[DFT (r2SCAN)] orthorhombic scandium tungsten boride ScW3B4 (#25): cell volume per atom = 11 A^3/atom
[DFT-PBE] triclinic CoSi3BP4 (#1): cell volume per atom = 15 A^3/atom